Simulation summary

HfO2 in Pca21, Mg on Hf's site next to a vacancy of O, charge -1, spin 1/2, on the O site with 3 Hf at a mean 2.10 Å, about C1 symmetry, nucleus: O with 2 Hf at 2.00 to 2.08 Å and 1 Mg at 2.12 Å, 3.18 Å from the atom with the most spin | HSE06 (remark: the electron may be partly the host's own) | isotropic ¹⁷O hyperfine coupling a -23.1 MHz | axial ¹⁷O hyperfine coupling b (A∥ = a + 2b) -3.07 MHz | net spin on the atom (in its Voronoi cell) 0.041 electrons | net s spin on the atom (in its PAW sphere) 0.003 electrons | net p spin on the atom (in its PAW sphere) 0.014 electrons
ordered Hf₀.₅Zr₀.₅O₂ in Pc, monoclinic, Y_Hf-Al_Zr associate, polar orthorhombic phase, Hf and Zr in alternate (001) planes, charge -1, spin 1/2, about C1 symmetry, nucleus: O with 1 Al at 1.92 Å, 1 Zr at 2.40 Å and 1 Y at 2.43 Å, with the most spin | DD-PBE0 on HSE06 geometries (remark: this charge is never the stable one) | isotropic ¹⁷O hyperfine coupling a -45.0 MHz | axial ¹⁷O hyperfine coupling b (A∥ = a + 2b) -121 MHz | quadrupole coupling eQVzz/h of ¹⁷O -13.2 MHz | net spin on the atom (in its Voronoi cell) 0.797 electrons
theta-alumina, Si_Al-Hf_Al associate, charge -1, spin 1/2, on the Al site with 4 O at a mean 1.77 Å and the Al site with 6 O at a mean 1.93 Å, about Cs symmetry, nucleus: O with 4 Al at 1.81 to 1.99 Å, 4.21 Å from the atom with the most spin, mean of 2 alike | r²SCAN on HSE06 geometries (remark: in a test radical the isotropic part was over 25% off the all-electron value) | isotropic ¹⁷O hyperfine coupling a -21.8 MHz | axial ¹⁷O hyperfine coupling b (A∥ = a + 2b) -2.13 MHz
monoclinic zirconia in P2₁/c, monoclinic, Cr_Zr center, charge -2, spin 2, about C1 symmetry, nucleus: O with 2 Zr at 1.96 to 1.97 Å, 2.66 Å from the atom with the most spin | HSE06 | isotropic ¹⁷O hyperfine coupling a -4.48 MHz | axial ¹⁷O hyperfine coupling b (A∥ = a + 2b) -0.89 MHz | quadrupole coupling eQVzz/h of ¹⁷O 1.01 MHz | field-gradient asymmetry η 0.55 | net spin on the atom (in its Voronoi cell) 0.023 electrons | net s spin on the atom (in its PAW sphere) 0.002 electrons